Computed values

Q: What does PBEsol+DMFT give for CrRu5Al4 (P4/mmm)?
A: The highest long-lived on-site d-electron moment in the paramagnetic (PM) phase is 0.953 Bohr magnetons, the maximum short-time (τ = 0) d-shell moment is 2.224 Bohr magnetons and the quasiparticle mass enhancement 1/Z is 1.427.